At the HSE06 level, InAlGa4N6 (Cmmm) (-1.6% axial strain in the [001] direction) shows a wavenumber of the lowest-lying optical phonon at the Brillouin zone centre (negative if imaginary) of 82.41 cm⁻¹.
According to LDA, PdK2H6 (Fm-3m) has a Poisson's ratio (Voigt–Reuss–Hill average) of 0.291, a longitudinal sound speed in the polycrystalline material of 3.628 km/s, a transverse sound velocity vt of the polycrystalline aggregate of 1.971 km/s and a Debye temperature from elastic constants of 273.8 K.
At the HSE06 level, In5AlP3Sb3 (Amm2) (+0.8% uniaxial strain along [010]) shows a volume per atom of 24 Å3/atom.
At the PBEsol level, AlMoO2 (R-3m) (under 4 GPa pressure) shows a volume per atom of 11 Å3/atom.
At the LDA level, SnNb2SSe5 (P3m1) shows a mean density of states in a window of roughly ±0.2 eV centred on EF of 0.540 states/eV per atom.
At the r²SCAN+D3(BJ) level, C2H3AuClN (P21/m) (at 0.5 GPa) shows a cell length a of 3.854 Å, a lattice constant b of 6.076 Å, a length of lattice vector c of 9.047 Å, a density of 4.291 g/cc, a mean NN distance of 1.358 Å and a d_min(Cl–first shell) of 2.282 Å.
At the PET-OMat-S (machine-learned potential) level, Ta2TiHfSi8 (P2) shows a modulus of rigidity (Hill average) of 109.4 GPa, a Hill-averaged Young's modulus of 266.8 GPa, a Poisson's ratio (Voigt–Reuss–Hill average) of 0.220, a longitudinal sound speed in the polycrystalline material of 6.358 km/s, a transverse sound velocity vt of the polycrystalline aggregate of 3.812 km/s and a Debye temperature from elastic constants of 509.7 K.
According to PBEsol, In2BiS (P4/mmm) has a heat of formation of -0.2 eV atom⁻¹.
According to PET-OMat-S (machine-learned potential), Mo5VTiTa (I4mm) (remark: without LO-TO splitting) has a highest Γ-point phonon frequency of 295 cm⁻¹.
According to r²SCAN0, In2Al4AsPSb4 (Cm) (+3.38% shear strain between [001] and [010]) has a calculated band gap Eg of 1.0 eV.
According to r²SCAN, CdGePBi (I2_12_12_1) has a volume per atom of 28 Å3/atom.
At the MACE-MPA-0 (machine-learned potential) level, SnCuNiPd (Pmmm) (applied [001]–[010] shear of +3.6%) (remark: without LO-TO splitting) shows a highest Γ-point phonon frequency of 207 cm⁻¹.